| crystal | symmetry | system | method | remark | result |
|---|---|---|---|---|---|
| TiRh4Zn2Ge | P4/mmm | neutral V_Zn (site 1 of 2), supercell of 32 atoms | DFT-PBEsol | - | density of states within about 0.4 eV of the Fermi level 0.252 states/eV per atom |
| In3GaTe4 | Cmmm | Pb_Ga, site fraction 1/4 | vdW-DF2 | - | density of states within about 0.4 eV of the Fermi level 0.440 states/eV per atom |
| SnPtO4 | P2/m | - | DFT (LDA) | - | computed widest gap near the Fermi level 0.440 eV; computed gap between filled and empty levels 0.440 eV |
| GaSBr | Pmn21 | - | PBEsol+D3(BJ) | - | mean electron mass 0.32 m_e |
| CoPtNi3Al3 | P4mm | neutral Co vacancy, 32-atom cell, from the pure elements | SevenNet-0 (machine-learned potential) | - | defect formation energy 0.98 eV |
| (100) Pd13Si2 surface | P-1 | 9.7 Å thick film | DFT-PBEsol | - | surface energy 1.90 J/m2 |
| ilmenite-type ZnGeO3 | R-3 | Pt_Zn, site fraction 1/8 | DFT (r2SCAN) | - | net spin moment of the cell 2 μB; largest spin moment on one atom 1.296 μB |
| MgTa2S4 | Imm2 | - | SCAN0 | doubtful | computed widest gap near the Fermi level 1.300 eV; computed gap between filled and empty levels 1.300 eV |
| Cs2CdS2 | Ibam | Zn substituting for Cd, 1 in 6 | DFT (r2SCAN) | - | substitution energy -0.23 eV |
| tetragonal scheelite BiVO4 | I41/a | Zr substituting for Bi, 1 in 4 | DFT (r2SCAN) | - | net spin moment of the cell 1 μB; largest spin moment on one atom 0.733 μB |
| (110) B2PAs surface | I-42d | 9.8 Å thick film | HISS | - | computed band gap 1.62 eV |
| MnGeTe3 | R-3 | 2D sheet, layer count 2 | hybrid DFT (HSE06) | - | density of states within about 0.2 eV of the Fermi level 0.364 states/eV per atom; spin polarisation near the Fermi level 99.94 %; largest spin moment on one atom 4.467 μB |